crystal	space group	theory	N(EF) including spin-orbit coupling [per eV per atom]
Mo₄Ta₃Ti	P4/mmm, No. 123	r2SCAN	1.03